## RuNiBa2Te6 in C2
DFT-r2SCAN results
enthalpy of formation: -1.0 eV/atom

## Fe3MnBi4O12 in Cc
DFT-r2SCAN results
enthalpy of formation: -1.5 eV/atom